DFT results

- B1 AlN, biaxial ε∥ = -3%, (001) plane: GGA-PBE energy relative to the unstrained structure 24.73 meV atom⁻¹, avg. in-plane stress (+ = tension) -16.61 GPa
- trigonal ordered MoSSe0.5Te0.5 (P3m1, trigonal), biaxial ε∥ = +3%, (0001) plane: PBE+D3(BJ) energy relative to the unstrained structure 23.16 meV atom⁻¹, avg. in-plane stress (+ = tension) 6.239 GPa
- monoclinic CuGaSSe (Cc, monoclinic), biaxially strained by +2.4% in the (100) plane, cell otherwise fixed: RPBE energy relative to the unstrained structure 9.881 meV atom⁻¹, avg. in-plane stress (+ = tension) 2.773 GPa
- ZrTi3O8 (C222), +2.4% biaxial strain in the (100) plane, other dimensions held: PET-OMat-S (machine-learned potential) energy relative to the unstrained structure 15.99 meV atom⁻¹, avg. in-plane stress (+ = tension) 8.194 GPa
- orthorhombic LaLuO3, -1.5% [010] uniaxial strain: GGA-PBE energy relative to the unstrained structure 1.809 meV atom⁻¹, applied uniaxial stress (σ > 0 for tension) -2.477 GPa
- LiScSTe (Pmm2), -3% biaxial strain in the (001) plane, other dimensions held: GGA-PBE energy relative to the unstrained structure 19.59 meV atom⁻¹, avg. in-plane stress (+ = tension) -4.878 GPa
- anti-CdI2-type Ti2O (P-3m1), +1% biaxial strain in the (0001) plane: PET-MAD-S 1.6 (machine-learned potential) energy relative to the unstrained structure 2.411 meV atom⁻¹, avg. in-plane stress (+ = tension) 3.112 GPa
- trigonal TaSiC2 (P3m1, trigonal), biaxial ε∥ = +1.5%, (0001) plane: AM05 energy relative to the unstrained structure 6.731 meV atom⁻¹, avg. in-plane stress (+ = tension) 5.939 GPa
- monoclinic ordered In0.125Al0.875N (Cm, monoclinic), +1.6% [100] uniaxial strain: GGA-PBEsol energy relative to the unstrained structure 2.462 meV atom⁻¹, applied uniaxial stress (σ > 0 for tension) 4.600 GPa
- calcite-type SrCO3 (R-3c), +3% uniaxial strain along [1-100], other dimensions held: SevenNet-l3i5+D3(BJ) (machine-learned potential) energy relative to the unstrained structure 4.592 meV atom⁻¹, applied uniaxial stress (σ > 0 for tension) 3.295 GPa
- monoclinic In2PtBi2 (C2/c, monoclinic), biaxial ε∥ = +2.4%, (001) plane: PET-OMat-S (machine-learned potential) energy relative to the unstrained structure 6.207 meV atom⁻¹, avg. in-plane stress (+ = tension) 1.500 GPa
- hexagonal graphite (C), biaxially strained by +3% in the (0001) plane, cell otherwise fixed: r²SCAN+rVV10 energy relative to the unstrained structure 58.84 meV atom⁻¹, avg. in-plane stress (+ = tension) 33.74 GPa
- TaWC2 (P4/mmm), +3.6% biaxial strain in the (100) plane: GGA-PBE (remark: doubtful) energy relative to the unstrained structure 51.19 meV atom⁻¹
- cubic LiLu4AlSe8 (F-43m, cubic), biaxial ε∥ = +1.2%, (110) plane: PET-MAD-S 1.6 (machine-learned potential) energy relative to the unstrained structure 2.145 meV atom⁻¹, avg. in-plane stress (+ = tension) 1.127 GPa
- MgZn5O6 (R3), -1.5% biaxial strain in the (10-10) plane: rigid-ion Morse (force field) energy relative to the unstrained structure 2.212 meV atom⁻¹, avg. in-plane stress (+ = tension) -1.906 GPa
- rhombohedral CdSnF6 (R-3, rhombohedral), biaxial ε∥ = +3%, (0001) plane: LDA (remark: doubtful: it relaxed to a cell whose proportions differ from the given one's by over 8%) energy relative to the unstrained structure 2.643 meV atom⁻¹, avg. in-plane stress (+ = tension) 0.992 GPa
- In2Al2AsSb3 (Pmm2), +1.6% biaxial strain in the (100) plane, other dimensions held: PET-OMAD-S (machine-learned potential) energy relative to the unstrained structure 5.288 meV atom⁻¹, avg. in-plane stress (+ = tension) 1.725 GPa
- monoclinic Cs3Bi2 (C2/c, monoclinic), under uniaxial strain of +1% in the [100] direction, other dimensions fixed: MACE-MPA-0 (machine-learned potential) energy relative to the unstrained structure 0.365 meV atom⁻¹, applied uniaxial stress (σ > 0 for tension) 0.214 GPa
- AlGaP2 (P-4m2), -0.75% uniaxial strain along [110]: GGA-PBEsol energy relative to the unstrained structure 0.321 meV atom⁻¹, applied uniaxial stress (σ > 0 for tension) -0.659 GPa
- TaNb3As2Bi2 (Pmm2), +4.5% uniaxial strain along [001], other dimensions held: GGA-PBEsol energy relative to the unstrained structure 21.43 meV atom⁻¹, applied uniaxial stress (σ > 0 for tension) 7.444 GPa
- ZrS2, freestanding sheet, +2% uniaxial strain along the shortest lattice vector: PET-MAD-S 1.6+D3(BJ) (machine-learned potential) energy relative to the unstrained structure 3.515 meV atom⁻¹, uniaxial stress (tension positive) 1.428 N/m
- orthorhombic GeSi2O6 (C222, orthorhombic), biaxial ε∥ = -1%, (001) plane: GGA-PBE energy relative to the unstrained structure 1.244 meV atom⁻¹, avg. in-plane stress (+ = tension) -1.165 GPa
- monoclinic ordered NbAs0.25P0.75 (C2, monoclinic), biaxial ε∥ = -1%, (001) plane: PET-OMat-S (machine-learned potential) energy relative to the unstrained structure 4.232 meV atom⁻¹, avg. in-plane stress (+ = tension) -4.169 GPa
- L12 Ni3Fe (Pm-3m), +2% biaxial strain in the (001) plane: EAM (force field) energy relative to the unstrained structure 7.534 meV atom⁻¹, avg. in-plane stress (+ = tension) 5.041 GPa
- ordered W0.5Mo0.5O3, freestanding sheet, ε_biax = -2% in plane: PET-MAD-S 1.6 (machine-learned potential) energy relative to the unstrained structure 12.33 meV atom⁻¹, average in-plane stress σ2D (+ tensile, − compressive) -5.784 N/m
- orthorhombic SrRuO3 (Imma, orthorhombic), +4.5% [010]/[100] shear strain: PET-OMat-S (machine-learned potential) energy relative to the unstrained structure 1.131 meV atom⁻¹, shearing stress 1.148 GPa
- tetragonal ordered SrZr0.5Ti0.5O3 (I4/m, tetragonal), -2.25% [110] uniaxial strain: rigid-ion Morse (force field) energy relative to the unstrained structure 4.665 meV atom⁻¹, applied uniaxial stress (σ > 0 for tension) -5.173 GPa
- Hf3Ru3BiAs2 (P3), +3% biaxial strain in the (0001) plane: MACE-MPA-0 (machine-learned potential) energy relative to the unstrained structure 17.27 meV atom⁻¹, avg. in-plane stress (+ = tension) 4.729 GPa
- monoclinic ordered Ge0.5Si0.5O2 (P2_1, monoclinic), biaxial ε∥ = +0.8%, (001) plane: GGA-PBEsol energy relative to the unstrained structure -0.025 meV atom⁻¹, avg. in-plane stress (+ = tension) 0.358 GPa
- tetragonal RbCuTiN2 (P-4m2, tetragonal), under uniaxial strain of +1.5% in the [001] direction, other dimensions fixed: GGA-PBEsol energy relative to the unstrained structure 1.082 meV atom⁻¹
- trigonal CoAg (P3m1, trigonal), biaxially strained by -1.5% in the (0001) plane, cell otherwise fixed: SevenNet-l3i5 (machine-learned potential) energy relative to the unstrained structure 7.142 meV atom⁻¹, avg. in-plane stress (+ = tension) -5.546 GPa
- tetragonal Na3PaF8 (I4/mmm, tetragonal), under uniaxial strain of +2.4% in the [001] direction, other dimensions fixed: SevenNet-l3i5 (machine-learned potential) energy relative to the unstrained structure 2.114 meV atom⁻¹, applied uniaxial stress (σ > 0 for tension) 1.986 GPa